Simulation summary

Task: estimate the hybrid DFT (HSE06) result for MgRb2GeTe4 (space group No. 121) (+1.6% (100) biaxial strain).
Answer: computed direct band gap 1.749 eV

Task: estimate the MACE-MPA-0 (machine-learned potential) result for LaY4LiS8 (space group I-4).
Answer: shear modulus (VRH average) 31.44 GPa, E_VRH 82.70 GPa, stiffness matrix element C11 137.3 GPa, stiffness matrix element C12 43.64 GPa, stiffness matrix element C13 40.80 GPa and stiffness matrix element C33 146.9 GPa